Task: estimate the HSE06 on r²SCAN geometries result for an O atom (bonded to 2 In and 1 Ga at 1.97 to 2.28 Å) in amorphous In-Ga-Zn oxide (In:Ga:Zn = 3:1:1) (defect-free, quenched sample 5) (remark: such values missed their lab check; a learned potential made the glass).
Answer: ¹⁷O C_Q -4.27 MHz

Q: What does rev-vdW-DF2 give for RhCl2 adsorbed on Rh(211) precovered with 3.7 P per nm² (1.07 nm² cell) (remark: this method missed its lab check on clean surfaces)?
A: The formation energy referenced to solid Rh and gas-phase HCl and H$_{2}$ is -1.69 eV and the shift in adsorption energy vs. the clean surface (positive if weaker) is 0.72 eV.

Q: What does r²SCAN give for Ge diffusing by the vacancy mechanism in TaTiN$_{2}$ (space group I4$_{1}$/amd) (atomically ordered alloy, impurity substituting for nitrogen and paired with a vacant nitrogen site) (remark: this method missed its lab check; diffusion in real samples may be far faster)?
A: The diffusion activation energy at the equilibrium vacancy concentration, N$_{2}$ reference is 4.20 eV.

Q: What does ωB97M-V/SMD//B3LYP-D4 give for the first intermediate in the aqueous cleavage of the Si-O bond of SiF3-OHf(OH)3 (a cluster model of a silicate of Hf) by HF2⁻ (3 further explicit waters, etchant at 1 mol/L, associative path; at this point: adduct)?
A: The Si(central)–O(leaving) Wiberg index is 0.76, the intrinsic atomic orbital (IAO) charge on the Si center is 2.03 e and the leaving-oxygen IAO charge is -0.95 e.

Task: estimate the RPBE on r²SCAN geometries result for Ti diffusing by the vacancy mechanism in ZrB$_{2}$ (zirconium boride) (space group P6/mmm) (substitutional on the Zr site, paired with V_Zr) (remark: the same calculation in r2SCAN missed its lab check; may not be converged with the cell's size).
Answer: Q at fixed vacancy concentration 5.61 eV

Task: estimate the transition-state theory on r²SCAN+rVV10 result for an isolated Mg atom adsorbed on the basal plane of single-layer 1T-PtSe$_{2}$ (remark: this method missed its lab check on barriers).
Answer: site-to-site jump frequency per path along the easiest direction at 25 °C 8.2e+07 s⁻¹, site-to-site jump frequency per path along the easiest direction at 100 °C 7.9e+08 s⁻¹, site-to-site jump frequency per path along the easiest direction at 250 °C 1.1e+10 s⁻¹ and site-to-site jump frequency per path along the easiest direction at 400 °C 4.4e+10 s⁻¹

Q: What does GGA-PBEsol give for perovskite BaZrO3 with 1 In for Zr and 1 interstitial H in 8 formula units (lowest arrangement found, stress-free, space group Pm) (remark: not checked against measurements)?
A: The lowest zone-center optical phonon frequency of the 41-atom cell without LO-TO splitting is 33 cm^-1 and the ω$_{max}$(Γ) (optical modes, 41-atom cell, no LO-TO splitting) is 3212 cm^-1.

Q: What does HSE06 on r²SCAN geometries give for an O atom (bonded to 2 In and 2 Ga; 3.41 Å from the defect) at an O vacancy holding one H (charge -1; as H on metal; the missing O was bonded to 1 In, 1 Ga and 1 Zn; nearest metals In at 1.9 Å, Ga at 2.0 Å, Zn at 2.4 Å, In at 2.5 Å and Ga at 3.0 Å) in amorphous phase of In-Ga-Zn-O with 3:2:1 cation stoichiometry (remark: such values missed their lab check; a learned potential made the glass; it may ionize in a larger cell; metals trap two of the electrons, and in HSE06 such forms are almost never as stable as charge +1; includes a lasting rearrangement of the glass)?
A: The ¹⁷O C_Q is -3.62 MHz.

Q: What does r²SCAN give for an O atom (bonded to 1 Ga and 2 Zn at 1.84 to 1.99 Å) in amorphous GaZnO_x (Ga/Zn = 1/1) (sample 5, generated by quenching, no defect introduced) (remark: such values missed their lab check; a learned potential made the glass)?
A: The ¹⁷O C_Q is 4.52 MHz and the EFG asymmetry parameter η is 0.37.

Q: What does HSE give for the N$_{O}$-Va$_{O}$ associate in bixbyite yttrium sesquioxide (charge +2, spin 1/2, about C1 symmetry, nucleus: N with 4 Y at 2.21 to 2.89 Å, part of the defect and with the most spin)?
A: The N$_{p}$↑ − N$_{p}$↓ in the atom's PAW sphere is 0.530 electrons.

Task: estimate the DD-RSH-CAM result for a Re$_{Al}$ center in Al$_{7}$GaN$_{8}$ (space group Cm) (alloy with ordered site occupancy, 4b crystallographic site with 4 adjacent nitrogen atoms, 1.89 Å away on average) (remark: spin-orbit coupling matters here, and is left out; less sure for a partly filled d or f shell; a charge may not be stable).
Answer: ε(-1/-2) − E$_{v}$ 5.93 eV and E$_{c}$ − ε(-1/-2) 0.06 eV

Task: estimate the r²SCAN-D4//ωB97X-D3(BJ) result for the gas-phase abstraction Sc(Me-amd)3 + H → Sc(CH3NC(CH3)NCH2)(Me-amd)2 + H2 (Me-amd: N,N'-dimethylacetamidinate) (remark: the same calculation in ωB97M-V missed its lab check on activation energies).
Answer: enthalpy of the doublet transition state relative to the separated reactants at 298 K -25.4 kJ/mol

Task: estimate the TASK result for an O vacancy with added N near the interface of monoclinic HfO2(001) on amorphous SiO2 (0.6 Å into the amorphous SiO2 from interface 1) (remark: one site in one model; the defect moves or rebonds away from this site; includes a wider rearrangement of the stack; the same calculation in HSE06 missed its lab check).
Answer: thermodynamic transition level ε(+1/-1) referenced to the valence band maximum of monoclinic HfO$_{2}$ 1.94 eV

Task: estimate the rev-vdW-DF2 result for an ordered monolayer of the phosphonic acid C8H19O3P (R-PO(OH)2 → RPO3H* + ½ H2, R = octyl) on clean Ti(0001) (coverage 3.37 molecules nm⁻², 1 per surface cell) (remark: not checked against measurements; r2SCAN+rVV10's magnetism here may be an artefact; a packing that reacted further is lower, so the layer may not last; without spin, though the layer may be magnetic).
Answer: monolayer formation energy per molecule from the uncoated substrate and the vapor (negative values favorable) -4.46 eV and monolayer formation energy per unit area from the uncoated surface and the gas (negative if favourable) -15.0 eV/nm²

Task: estimate the HSE06 on r²SCAN geometries result for an O atom (bonded to 2 Ga; 3.60 Å from the defect) at an O vacancy (charge 0; the missing O was bonded to 1 In and 2 Ga; nearest metals In at 1.4 Å, Ga at 1.5 Å, Ga at 2.5 Å, In at 3.4 Å and Ga at 3.6 Å) in amorphous InGaO_x (In/Ga = 1/5) (remark: such values missed their lab check; a learned potential made the glass; the sign means little, as η is near 1).
Answer: ¹⁷O C_Q -4.78 MHz

Task: estimate the RPBE at r²SCAN's lattice result for a S$_{C}$ center in 4H-carborundum (polytype 4H, total charge Q = 0, local symmetry Cs).
Answer: average distance between the defect S atom and 3 neighboring Si atoms 2.193 Å